Hf_Ti (next to 6 Ga and 6 Ti) in Ti₂Ga in Cmcm (6.25% Hf) was studied in r²SCAN, where its electronic DOS in a window of about ±0.4 eV centered on the Fermi energy equals 0.920 states/eV per atom.
Within GGA-PBEsol, a (11-20)-oriented surface of CsLuTe₂ in P6₃/mmc (4.4 Å film) is found to have an E_vac − E_CBM of 2.73 eV.